DFT results

Mo(CO)6* → Mo(CO)5* + CO* on Mo(110) with 9.1 CO/nm² preadsorbed, in-plane cell area 1.75 nm² by rev-vdW-DF2 => Mo-C distance in the transition state (breaking bond) 3.19 Å, magnitude of the transition state's imaginary frequency (rigid slab) 64 cm-1, net Bader charge on the adsorbate in the transition state -1.76 e, zero-point correction to the forward barrier 0.02 eV